Q: What does HSE give for the complex formed by a boron substitutional on gallium and an interstitial fluorine atom in alpha-gallium(III) nitride (in its lowest form at each charge) (remark: not checked against measurements)?
A: The change in defect formation energy at -1.5% volumetric strain under hydrostatic deformation, charge state -1, Fermi level at the VBM is 41 meV, the change in defect formation energy at +1.5% volumetric strain under hydrostatic deformation, charge state -1, Fermi level at the VBM is -44 meV, the ΔE_form (-2% biaxial strain, (001) plane, q = -1, EF at VBM) is -567 meV, the ΔE_form (+2% biaxial strain, (001) plane, q = -1, EF at VBM) is 357 meV, the strain-induced shift in formation energy for the lowest-energy defect orientation, uniaxial stress along [100], -1% strain, q = -1, EF = E_VBM is -132 meV and the strain-induced shift in formation energy for the lowest-energy defect orientation, uniaxial stress along [100], +1% strain, q = -1, EF = E_VBM is 50 meV.

Task: estimate the HSE result for an interstitial hydrogen atom in wurtzite beryllia (in its lowest form at each charge) (remark: not checked against measurements).
Answer: change in defect formation energy at -1.5% volumetric strain under hydrostatic deformation, charge state -1, Fermi level at the VBM 143 meV, change in defect formation energy at +1.5% volumetric strain under hydrostatic deformation, charge state -1, Fermi level at the VBM -141 meV, ΔE_form (-2% biaxial strain, (001) plane, q = -1, EF at VBM) 199 meV, ΔE_form (+2% biaxial strain, (001) plane, q = -1, EF at VBM) -342 meV, formation energy relative to the unstrained crystal at -1% strain under [100] uniaxial stress, charge -1, Fermi energy at the valence band edge 45 meV and formation energy relative to the unstrained crystal at +1% strain under [100] uniaxial stress, charge -1, Fermi energy at the valence band edge -64 meV

Task: estimate the HSE result for a vacancy of O in theta-Al2O3 in C2/m (in its lowest form at each charge) (remark: not checked against measurements).
Answer: change in defect formation energy at -1.5% volumetric strain under hydrostatic deformation, charge state +2, Fermi level at the VBM 31 meV, change in defect formation energy at +1.5% volumetric strain under hydrostatic deformation, charge state +2, Fermi level at the VBM -42 meV, ΔE_form (-2% biaxial strain, (001) plane, q = +2, EF at VBM) -195 meV, ΔE_form (+2% biaxial strain, (001) plane, q = +2, EF at VBM) 82 meV, formation energy relative to the unstrained crystal at -1% strain under [100] uniaxial stress, charge +2, Fermi energy at the valence band edge -49 meV and formation energy relative to the unstrained crystal at +1% strain under [100] uniaxial stress, charge +2, Fermi energy at the valence band edge 37 meV

Task: estimate the HSE result for C on O's site in β-Ga2O3 in C2/m (in its lowest form at each charge) (remark: the supercell may bias an open shell's anisotropy; not checked against measurements).
Answer: change in defect formation energy at -1.5% volumetric strain under hydrostatic deformation, charge state -1, Fermi level at the VBM 104 meV, change in defect formation energy at +1.5% volumetric strain under hydrostatic deformation, charge state -1, Fermi level at the VBM -104 meV, ΔE_form (-2% biaxial strain, (001) plane, q = -1, EF at VBM) 298 meV, ΔE_form (+2% biaxial strain, (001) plane, q = -1, EF at VBM) -413 meV, formation energy relative to the unstrained crystal at -1% strain under [100] uniaxial stress, charge -1, Fermi energy at the valence band edge 28 meV and formation energy relative to the unstrained crystal at +1% strain under [100] uniaxial stress, charge -1, Fermi energy at the valence band edge -28 meV

Task: estimate the HSE result for a fluorine substitutional on oxygen in o-hafnium dioxide in #29 (in its lowest form at each charge) (remark: not checked against measurements).
Answer: change in defect formation energy at -1.5% volumetric strain under hydrostatic deformation, charge state +1, Fermi level at the VBM 10 meV, change in defect formation energy at +1.5% volumetric strain under hydrostatic deformation, charge state +1, Fermi level at the VBM -16 meV, ΔE_form (-2% biaxial strain, (001) plane, q = +1, EF at VBM) 35 meV, ΔE_form (+2% biaxial strain, (001) plane, q = +1, EF at VBM) -34 meV, formation energy relative to the unstrained crystal at -1% strain under [100] uniaxial stress, charge +1, Fermi energy at the valence band edge 23 meV and formation energy relative to the unstrained crystal at +1% strain under [100] uniaxial stress, charge +1, Fermi energy at the valence band edge -23 meV

Q: What does HSE give for C on N's site next to interstitial O in β-Si3N4 in P63/m (in its lowest form at each charge) (remark: the supercell may bias an open shell's anisotropy; not checked against measurements)?
A: The ΔEf (q = 0) at a hydrostatic volume change ΔV/V0 = -1.5% is 120 meV, the E_form(ε_biax = -2%) − E_form(ε_biax = 0), (001) plane, q = 0 is 272 meV, the change in defect formation energy at -1% strain under uniaxial stress along [100] for charge state 0, most favorable orientation is 0 meV and the change in defect formation energy at +1% strain under uniaxial stress along [100] for charge state 0, most favorable orientation is -78 meV.

Q: What does RPBE give for an yttrium substitutional in hcp cobalt metal (remark: this method missed its lab check)?
A: The change in defect formation energy at -1.5% volumetric strain under hydrostatic deformation is 268 meV, the change in defect formation energy at +1.5% volumetric strain under hydrostatic deformation is -264 meV, the ΔEf at -2% biaxial strain in the (001) plane is 454 meV, the ΔEf at +2% biaxial strain in the (001) plane is -465 meV, the formation energy change ΔE_form (uniaxial stress ∥ [100], -1% strain) is 64 meV and the formation energy change ΔE_form (uniaxial stress ∥ [100], +1% strain) is -64 meV.

Q: What does HSE give for the complex formed by a silicon substitutional on indium and a vacancy on the indium sublattice in bixbyite indium sesquioxide in #206 (in its lowest form at each charge) (remark: not checked against measurements)?
A: The change in defect formation energy at -1.5% volumetric strain under hydrostatic deformation, charge state -2, Fermi level at the VBM is 12 meV, the change in defect formation energy at +1.5% volumetric strain under hydrostatic deformation, charge state -2, Fermi level at the VBM is -40 meV, the formation energy relative to the unstrained crystal at -2% biaxial strain in the (001) plane, most stable orientation, defect charge -2, Fermi energy at the valence band edge is -254 meV, the formation energy relative to the unstrained crystal at +2% biaxial strain in the (001) plane, most stable orientation, defect charge -2, Fermi energy at the valence band edge is -355 meV, the strain-induced shift in formation energy for the lowest-energy defect orientation, uniaxial stress along [110], -1% strain, q = -2, EF = E_VBM is -108 meV and the strain-induced shift in formation energy for the lowest-energy defect orientation, uniaxial stress along [110], +1% strain, q = -2, EF = E_VBM is -149 meV.

Task: estimate the HSE result for P on Si's site in zinc-blende SiGe in F-43m (an ordered alloy, in its lowest form at each charge) (remark: the same atoms are lower as another defect; not checked against measurements).
Answer: change in defect formation energy at -1.5% volumetric strain under hydrostatic deformation, charge state +1, Fermi level at the VBM -8 meV, change in defect formation energy at +1.5% volumetric strain under hydrostatic deformation, charge state +1, Fermi level at the VBM 8 meV, ΔE_form (-2% biaxial strain, (001) plane, q = +1, EF at VBM) 82 meV, ΔE_form (+2% biaxial strain, (001) plane, q = +1, EF at VBM) 183 meV, formation energy relative to the unstrained crystal at -1% strain under [110] uniaxial stress, charge +1, Fermi energy at the valence band edge 68 meV and formation energy relative to the unstrained crystal at +1% strain under [110] uniaxial stress, charge +1, Fermi energy at the valence band edge 44 meV

Task: estimate the GGA-PBEsol result for an iridium substitutional in metallic rhodium in #225 (remark: this method missed its lab check).
Answer: change in defect formation energy at -1.5% volumetric strain under hydrostatic deformation 16 meV, change in defect formation energy at +1.5% volumetric strain under hydrostatic deformation -13 meV, ΔEf at -2% biaxial strain in the (111) plane 39 meV, ΔEf at +2% biaxial strain in the (111) plane -18 meV, formation energy change ΔE_form (uniaxial stress ∥ [100], -1% strain) 4 meV and formation energy change ΔE_form (uniaxial stress ∥ [100], +1% strain) -3 meV

Task: estimate the GGA-PBEsol result for a molybdenum substitutional on nickel in CaF2-type nickel disilicide (remark: not checked against measurements).
Answer: change in defect formation energy at -1.5% volumetric strain under hydrostatic deformation 105 meV, change in defect formation energy at +1.5% volumetric strain under hydrostatic deformation -98 meV, ΔEf at -2% biaxial strain in the (001) plane 161 meV, ΔEf at +2% biaxial strain in the (001) plane -8 meV, formation energy change ΔE_form (uniaxial stress ∥ [100], -1% strain) 20 meV and formation energy change ΔE_form (uniaxial stress ∥ [100], +1% strain) -3 meV

Task: estimate the HSE result for interstitial Ta in 4H-SiC in P63mc (in its lowest form at each charge) (remark: not checked against measurements).
Answer: change in defect formation energy at -1.5% volumetric strain under hydrostatic deformation, charge state +3, Fermi level at the VBM 396 meV, change in defect formation energy at +1.5% volumetric strain under hydrostatic deformation, charge state +3, Fermi level at the VBM -382 meV, ΔE_form (-2% biaxial strain, (001) plane, q = +3, EF at VBM) 1018 meV, ΔE_form (+2% biaxial strain, (001) plane, q = +3, EF at VBM) -501 meV, strain-induced shift in formation energy for the lowest-energy defect orientation, uniaxial stress along [100], -1% strain, q = +3, EF = E_VBM 348 meV and strain-induced shift in formation energy for the lowest-energy defect orientation, uniaxial stress along [100], +1% strain, q = +3, EF = E_VBM -68 meV

Task: estimate the HSE result for the complex formed by a titanium substitutional on aluminum and an interstitial hydrogen atom in 2H-aluminium nitride (in its lowest form at each charge) (remark: the pair may not be bound; not checked against measurements).
Answer: change in defect formation energy at -1.5% volumetric strain under hydrostatic deformation, charge state +2, Fermi level at the VBM 117 meV, change in defect formation energy at +1.5% volumetric strain under hydrostatic deformation, charge state +2, Fermi level at the VBM -114 meV, ΔE_form (-2% biaxial strain, (001) plane, q = +2, EF at VBM) -111 meV, ΔE_form (+2% biaxial strain, (001) plane, q = +2, EF at VBM) 91 meV, strain-induced shift in formation energy for the lowest-energy defect orientation, uniaxial stress along [100], -1% strain, q = +2, EF = E_VBM -47 meV and strain-induced shift in formation energy for the lowest-energy defect orientation, uniaxial stress along [100], +1% strain, q = +2, EF = E_VBM -6 meV

Task: estimate the HSE result for the complex formed by a carbon substitutional on oxygen and a fluorine substitutional on oxygen in m-zirconium oxide (in its lowest form at each charge) (remark: not checked against measurements).
Answer: change in defect formation energy at -1.5% volumetric strain under hydrostatic deformation, charge state -1, Fermi level at the VBM 140 meV, change in defect formation energy at +1.5% volumetric strain under hydrostatic deformation, charge state -1, Fermi level at the VBM -110 meV, ΔE_form (-2% biaxial strain, (001) plane, q = -1, EF at VBM) 312 meV, ΔE_form (+2% biaxial strain, (001) plane, q = -1, EF at VBM) -246 meV, formation energy relative to the unstrained crystal at -1% strain under [100] uniaxial stress, charge -1, Fermi energy at the valence band edge 94 meV and formation energy relative to the unstrained crystal at +1% strain under [100] uniaxial stress, charge -1, Fermi energy at the valence band edge -89 meV

Task: estimate the HSE result for Sb on Si's site in α-quartz SiO2 in P3221 (in its lowest form at each charge) (remark: the supercell may bias an open shell's anisotropy; not checked against measurements).
Answer: ΔEf (q = 0) at a hydrostatic volume change ΔV/V0 = -1.5% 50 meV, ΔEf (q = 0) at a hydrostatic volume change ΔV/V0 = +1.5% -47 meV, E_form(ε_biax = -2%) − E_form(ε_biax = 0), (001) plane, q = 0 69 meV, change in defect formation energy at -1% strain under uniaxial stress along [100] for charge state 0, most favorable orientation 4 meV and change in defect formation energy at +1% strain under uniaxial stress along [100] for charge state 0, most favorable orientation -22 meV

Q: What does HSE give for the complex formed by a carbon substitutional on oxygen and an interstitial hydrogen atom in ordered Hf0.5Zr0.5O2 in #7 (an ordered alloy, in its lowest form at each charge) (remark: not checked against measurements)?
A: The change in defect formation energy at -1.5% volumetric strain under hydrostatic deformation, charge state -3, Fermi level at the VBM is 238 meV, the change in defect formation energy at +1.5% volumetric strain under hydrostatic deformation, charge state -3, Fermi level at the VBM is -222 meV, the ΔE_form (-2% biaxial strain, (001) plane, q = -3, EF at VBM) is 206 meV, the ΔE_form (+2% biaxial strain, (001) plane, q = -3, EF at VBM) is -270 meV, the formation energy relative to the unstrained crystal at -1% strain under [100] uniaxial stress, charge -3, Fermi energy at the valence band edge is -42 meV and the formation energy relative to the unstrained crystal at +1% strain under [100] uniaxial stress, charge -3, Fermi energy at the valence band edge is 32 meV.

Q: What does HSE give for C on Ge's site next to interstitial H in diamond-cubic Ge in Fd-3m (in its lowest form at each charge)?
A: The change in defect formation energy at -1.5% volumetric strain under hydrostatic deformation, charge state -1, Fermi level at the VBM is -113 meV, the change in defect formation energy at +1.5% volumetric strain under hydrostatic deformation, charge state -1, Fermi level at the VBM is 103 meV, the formation energy relative to the unstrained crystal at -2% biaxial strain in the (001) plane, most stable orientation, defect charge -1, Fermi energy at the valence band edge is -323 meV, the formation energy relative to the unstrained crystal at +2% biaxial strain in the (001) plane, most stable orientation, defect charge -1, Fermi energy at the valence band edge is -20 meV, the strain-induced shift in formation energy for the lowest-energy defect orientation, uniaxial stress along [110], -1% strain, q = -1, EF = E_VBM is -168 meV and the strain-induced shift in formation energy for the lowest-energy defect orientation, uniaxial stress along [110], +1% strain, q = -1, EF = E_VBM is -54 meV.

Task: estimate the GGA-PBEsol result for a tantalum substitutional on cobalt in fluorite-type cobalt disilicide in #225 (remark: not checked against measurements).
Answer: change in defect formation energy at -1.5% volumetric strain under hydrostatic deformation 231 meV, change in defect formation energy at +1.5% volumetric strain under hydrostatic deformation -225 meV, E_f(ε) − E_f(0) for biaxial strain ε = -2% in the (001) plane, most favorable orientation -24 meV, E_f(ε) − E_f(0) for biaxial strain ε = +2% in the (001) plane, most favorable orientation -721 meV, formation energy at -1% strain under [100] uniaxial stress relative to the unstrained crystal, energetically most favourable orientation -125 meV and formation energy at +1% strain under [100] uniaxial stress relative to the unstrained crystal, energetically most favourable orientation -115 meV

Q: What does HSE give for a gallium substitutional on zinc in wurtzite zinc(II) oxide in #186 (in its lowest form at each charge) (remark: not checked against measurements)?
A: The change in defect formation energy at -1.5% volumetric strain under hydrostatic deformation, charge state +1, Fermi level at the VBM is 12 meV, the change in defect formation energy at +1.5% volumetric strain under hydrostatic deformation, charge state +1, Fermi level at the VBM is -12 meV, the ΔE_form (-2% biaxial strain, (001) plane, q = +1, EF at VBM) is 50 meV, the ΔE_form (+2% biaxial strain, (001) plane, q = +1, EF at VBM) is -44 meV, the formation energy relative to the unstrained crystal at -1% strain under [100] uniaxial stress, charge +1, Fermi energy at the valence band edge is 24 meV and the formation energy relative to the unstrained crystal at +1% strain under [100] uniaxial stress, charge +1, Fermi energy at the valence band edge is 10 meV.

Q: What does HSE give for a zinc substitutional on silicon in sinoite (disilicon dinitride oxide) (in its lowest form at each charge) (remark: the supercell may bias an open shell's anisotropy; not checked against measurements)?
A: The ΔEf (q = 0) at a hydrostatic volume change ΔV/V0 = -1.5% is 111 meV, the ΔEf (q = 0) at a hydrostatic volume change ΔV/V0 = +1.5% is -131 meV, the E_form(ε_biax = -2%) − E_form(ε_biax = 0), (001) plane, q = 0 is 175 meV, the E_form(ε_biax = +2%) − E_form(ε_biax = 0), (001) plane, q = 0 is -349 meV, the formation energy relative to the unstrained crystal at -1% strain under [100] uniaxial stress, defect charge 0 is 70 meV and the formation energy relative to the unstrained crystal at +1% strain under [100] uniaxial stress, defect charge 0 is -88 meV.

Task: estimate the HSE result for the complex formed by a boron substitutional and a tellurium substitutional in c-elemental silicon (in its lowest form at each charge).
Answer: ΔEf (q = 0) at a hydrostatic volume change ΔV/V0 = -1.5% -51 meV, ΔEf (q = 0) at a hydrostatic volume change ΔV/V0 = +1.5% 45 meV, change in defect formation energy at -1% strain under uniaxial stress along [110] for charge state 0, most favorable orientation -35 meV and change in defect formation energy at +1% strain under uniaxial stress along [110] for charge state 0, most favorable orientation -5 meV

Task: estimate the HSE result for a fluorine substitutional on oxygen in bixbyite yttrium(III) oxide (in its lowest form at each charge) (remark: not checked against measurements).
Answer: change in defect formation energy at -1.5% volumetric strain under hydrostatic deformation, charge state +1, Fermi level at the VBM 15 meV, change in defect formation energy at +1.5% volumetric strain under hydrostatic deformation, charge state +1, Fermi level at the VBM -17 meV, formation energy relative to the unstrained crystal at -2% biaxial strain in the (001) plane, most stable orientation, defect charge +1, Fermi energy at the valence band edge 28 meV, formation energy relative to the unstrained crystal at +2% biaxial strain in the (001) plane, most stable orientation, defect charge +1, Fermi energy at the valence band edge 16 meV, strain-induced shift in formation energy for the lowest-energy defect orientation, uniaxial stress along [110], -1% strain, q = +1, EF = E_VBM -1 meV and strain-induced shift in formation energy for the lowest-energy defect orientation, uniaxial stress along [110], +1% strain, q = +1, EF = E_VBM -1 meV

Q: What does HSE give for a technetium substitutional in carbon in #227 (in its lowest form at each charge)?
A: The change in defect formation energy at -1.5% volumetric strain under hydrostatic deformation, charge state -1, Fermi level at the VBM is 586 meV, the change in defect formation energy at +1.5% volumetric strain under hydrostatic deformation, charge state -1, Fermi level at the VBM is -572 meV, the formation energy relative to the unstrained crystal at -2% biaxial strain in the (001) plane, most stable orientation, defect charge -1, Fermi energy at the valence band edge is 1244 meV, the formation energy relative to the unstrained crystal at +2% biaxial strain in the (001) plane, most stable orientation, defect charge -1, Fermi energy at the valence band edge is -1579 meV, the strain-induced shift in formation energy for the lowest-energy defect orientation, uniaxial stress along [110], -1% strain, q = -1, EF = E_VBM is 286 meV and the strain-induced shift in formation energy for the lowest-energy defect orientation, uniaxial stress along [110], +1% strain, q = -1, EF = E_VBM is -396 meV.

Task: estimate the GGA-PBEsol result for a vacancy on the carbon sublattice in rock-salt titanium monocarbide in #225 (remark: not checked against measurements).
Answer: change in defect formation energy at -1.5% volumetric strain under hydrostatic deformation 12 meV, change in defect formation energy at +1.5% volumetric strain under hydrostatic deformation -20 meV, ΔEf at -2% biaxial strain in the (001) plane 9 meV, ΔEf at +2% biaxial strain in the (001) plane -50 meV, formation energy change ΔE_form (uniaxial stress ∥ [100], -1% strain) 5 meV and formation energy change ΔE_form (uniaxial stress ∥ [100], +1% strain) -8 meV

Task: estimate the HSE result for a gallium–phosphorus divacancy in cubic gallium(III) phosphide (in its lowest form at each charge) (remark: not checked against measurements).
Answer: change in defect formation energy at -1.5% volumetric strain under hydrostatic deformation, charge state +1, Fermi level at the VBM 29 meV, change in defect formation energy at +1.5% volumetric strain under hydrostatic deformation, charge state +1, Fermi level at the VBM -52 meV, formation energy relative to the unstrained crystal at +2% biaxial strain in the (001) plane, most stable orientation, defect charge +1, Fermi energy at the valence band edge -58 meV, strain-induced shift in formation energy for the lowest-energy defect orientation, uniaxial stress along [110], -1% strain, q = +1, EF = E_VBM 40 meV and strain-induced shift in formation energy for the lowest-energy defect orientation, uniaxial stress along [110], +1% strain, q = +1, EF = E_VBM -31 meV

Q: What does HSE give for the complex formed by a lithium substitutional on zinc and a tin substitutional on gallium in indium gallium zinc oxide in #10 (with its cations ordered, in its lowest form at each charge) (remark: not checked against measurements)?
A: The ΔEf (q = 0) at a hydrostatic volume change ΔV/V0 = -1.5% is 81 meV, the ΔEf (q = 0) at a hydrostatic volume change ΔV/V0 = +1.5% is -86 meV, the E_form(ε_biax = -2%) − E_form(ε_biax = 0), (001) plane, q = 0 is 102 meV, the E_form(ε_biax = +2%) − E_form(ε_biax = 0), (001) plane, q = 0 is -84 meV, the formation energy relative to the unstrained crystal at -1% strain under [100] uniaxial stress, defect charge 0 is 17 meV and the formation energy relative to the unstrained crystal at +1% strain under [100] uniaxial stress, defect charge 0 is -18 meV.

Q: What does HSE give for P on O's site in MgO in Fm-3m (in its lowest form at each charge) (remark: the supercell may bias an open shell's anisotropy; not checked against measurements)?
A: The change in defect formation energy at -1.5% volumetric strain under hydrostatic deformation, charge state +1, Fermi level at the VBM is 297 meV, the change in defect formation energy at +1.5% volumetric strain under hydrostatic deformation, charge state +1, Fermi level at the VBM is -289 meV, the formation energy relative to the unstrained crystal at -2% biaxial strain in the (001) plane, most stable orientation, defect charge +1, Fermi energy at the valence band edge is 631 meV, the formation energy relative to the unstrained crystal at +2% biaxial strain in the (001) plane, most stable orientation, defect charge +1, Fermi energy at the valence band edge is -457 meV, the strain-induced shift in formation energy for the lowest-energy defect orientation, uniaxial stress along [110], -1% strain, q = +1, EF = E_VBM is 122 meV and the strain-induced shift in formation energy for the lowest-energy defect orientation, uniaxial stress along [110], +1% strain, q = +1, EF = E_VBM is -114 meV.

Q: What does GGA-PBEsol give for W on Ni's site in B2 NiAl in Pm-3m (remark: not checked against measurements)?
A: The change in defect formation energy at -1.5% volumetric strain under hydrostatic deformation is 144 meV, the change in defect formation energy at +1.5% volumetric strain under hydrostatic deformation is -136 meV, the ΔEf at -2% biaxial strain in the (001) plane is 91 meV, the ΔEf at +2% biaxial strain in the (001) plane is -170 meV, the formation energy change ΔE_form (uniaxial stress ∥ [100], -1% strain) is 15 meV and the formation energy change ΔE_form (uniaxial stress ∥ [100], +1% strain) is -24 meV.

Q: What does GGA-PBEsol give for a ruthenium substitutional in face-centered cubic iridium (remark: this method missed its lab check)?
A: The change in defect formation energy at -1.5% volumetric strain under hydrostatic deformation is -29 meV, the change in defect formation energy at +1.5% volumetric strain under hydrostatic deformation is 26 meV, the ΔEf at -2% biaxial strain in the (111) plane is -62 meV, the ΔEf at +2% biaxial strain in the (111) plane is 48 meV, the formation energy change ΔE_form (uniaxial stress ∥ [100], -1% strain) is -8 meV and the formation energy change ΔE_form (uniaxial stress ∥ [100], +1% strain) is 8 meV.

Task: estimate the HSE result for an interstitial hydrogen atom in rhombohedral lanthanum aluminum oxide in #167 (in its lowest form at each charge) (remark: rough, as the host's stress is far from linear; not checked against measurements).
Answer: change in defect formation energy at -1.5% volumetric strain under hydrostatic deformation, charge state +1, Fermi level at the VBM 78 meV, change in defect formation energy at +1.5% volumetric strain under hydrostatic deformation, charge state +1, Fermi level at the VBM -78 meV, ΔE_form (+2% biaxial strain, (001) plane, q = +1, EF at VBM) -118 meV and strain-induced shift in formation energy for the lowest-energy defect orientation, uniaxial stress along [100], +1% strain, q = +1, EF = E_VBM 2 meV

Task: estimate the GGA-PBEsol result for a boron substitutional on silicon in MnP-type nickel monosilicide (remark: not checked against measurements).
Answer: change in defect formation energy at -1.5% volumetric strain under hydrostatic deformation -107 meV, change in defect formation energy at +1.5% volumetric strain under hydrostatic deformation 102 meV, ΔEf at -2% biaxial strain in the (001) plane -298 meV, ΔEf at +2% biaxial strain in the (001) plane 219 meV, formation energy change ΔE_form (uniaxial stress ∥ [100], -1% strain) 0 meV and formation energy change ΔE_form (uniaxial stress ∥ [100], +1% strain) 0 meV

Q: What does GGA-PBEsol give for a scandium substitutional in face-centered cubic elemental silver (remark: this method missed its lab check)?
A: The change in defect formation energy at -1.5% volumetric strain under hydrostatic deformation is 42 meV, the change in defect formation energy at +1.5% volumetric strain under hydrostatic deformation is -40 meV, the ΔEf at -2% biaxial strain in the (111) plane is 67 meV, the ΔEf at +2% biaxial strain in the (111) plane is -45 meV, the formation energy change ΔE_form (uniaxial stress ∥ [100], -1% strain) is 5 meV and the formation energy change ΔE_form (uniaxial stress ∥ [100], +1% strain) is -5 meV.